hexagonal AgAsEu (P63/mmc) by DFT (r2SCAN) (remark: doubtful: the cell isn't fully relaxed) => density of states N(E) averaged over approximately EF ± 0.2 eV 0.410 states/eV per atom, spin polarization around the Fermi energy 97.95 %, highest spin moment of any atom 6.548 μ_B
monoclinic Ge2N4Si (P21/m) by DFT (PBEsol) => a-axis lattice constant 7.878 Å, cell parameter along the b axis 3.022 Å, cell length c 7.911 Å, calculated density 4.650 g/cm3, average nearest-neighbour interatomic distance 1.777 Å, conventional unit cell angle β 119.6 degrees
orthorhombic GeO4Sn (Pmn21) by PBEsol0 => theoretical energy gap 3.79 eV
tetragonal Al2MoO6 (P42/mnm) by CHGNet 0.3.0 (machine-learned potential) => Hill shear modulus 86.99 GPa, Young's modulus (Voigt–Reuss–Hill average) 224.7 GPa, C11 231.6 GPa, C12 142.4 GPa, C13 132.1 GPa, C33 367.6 GPa